Computed values

SevenNet-0 (machine-learned potential) gives Mn replacing Zr ($\mathrm{Mn_{Zr}}$) in Co$_2$ZrSi$_2$ (space group I4/mmm) (1 out of 5) a substitution energy of 2.53 eV. r2SCAN+rVV10 gives O replacing C ($\mathrm{O_{C}}$) in CV$_2$ (space group P$\bar{3}$m1) (1 out of 9) a substitution energy of -2.63 eV. r2SCAN+D3(BJ) gives Se replacing S ($\mathrm{Se_{S}}$) (site 2 of 3) in ordered GaTe$_{0.625}$S$_{0.375}$ (space group P3m1) (1 out of 9) a substitution energy of 0.06 eV. r2SCAN gives P replacing N ($\mathrm{P_{N}}$) in YZr$_4$N$_4$ (space group I4/m) (1 out of 16) a substitution energy of 2.38 eV. PET-MAD-S 1.6 (machine-learned potential) gives Pb replacing Mg ($\mathrm{Pb_{Mg}}$) (12-fold site) in Mg$_2$Ge (space group P4/nmm) (1 out of 16) a substitution energy of 1.47 eV. r2SCAN predicts that Pb replacing In ($\mathrm{Pb_{In}}$) (next to 4 In and 2 Se) in In$_2$Se (space group C2/m) (1 out of 16) (remark: doubtful: it includes the strain energy of another functional's geometry) has a substitution energy of 0.48 eV. r2SCAN+D3(BJ)+SOC predicts that Ir replacing Sn ($\mathrm{Ir_{Sn}}$) in 1T-SnSe$_2$ (space group P$\bar{3}$m1) (1 out of 9) (remark: doubtful: it includes the strain energy of another functional's geometry) has a substitution energy of 0.18 eV. LDA predicts that Cd replacing Mg ($\mathrm{Cd_{Mg}}$) in MgHfIr$_2$ (space group P4/mmm) (1 out of 8) (remark: doubtful: it includes the strain energy of another functional's geometry) has a substitution energy of 1.06 eV. r2SCAN+rVV10 gives As substituting for S (site 2 of 5) in Hf2Sn2S5Se3 (space group Pm) (1 in 10) (remark: doubtful: it includes the strain energy of another functional's geometry) a substitution energy of 2.94 eV. SOGGA predicts that Cu substituting for Ag (12-fold site) in Sr2Pt5Ag5 (space group Pmmm) (1 in 10) (remark: doubtful: it includes the strain energy of another functional's geometry) has a substitution energy of -0.05 eV. PBEsol gives P substituting for S (site 5 of 6) in HgZn5S6 (space group P3m1) (1 in 24) a substitution energy of 2.19 eV. PBEsol predicts that Fe replacing Ru ($\mathrm{Fe_{Ru}}$) in NbRu$_2$Cu (space group P4/mmm) (1 out of 16) has a substitution energy of 0.08 eV. r2SCAN gives Nb substituting for Mn (next to 7 Al and 5 Mn) in γ2-Mn5Al8 (space group R3m) (1 in 10) (remark: doubtful) a substitution energy of -0.08 eV. MACE-MPA-0 (machine-learned potential) gives Zn replacing Au ($\mathrm{Zn_{Au}}$) (next to 3 Au and 4 In) in Au$_3$In$_4$Bi$_3$ (space group P3m1) (1 out of 9) a substitution energy of 0.29 eV. LDA predicts that Si replacing C ($\mathrm{Si_{C}}$) in MgScZr$_2$C (space group P4/mmm) (1 out of 6) (remark: doubtful: it includes the strain energy of another functional's geometry) has a substitution energy of 2.17 eV. TM predicts that Au replacing Sn ($\mathrm{Au_{Sn}}$) in Ni3Sn-type Mn$_3$Sn (1 out of 6) (remark: doubtful: it includes the strain energy of another functional's geometry) has a substitution energy of 0.98 eV.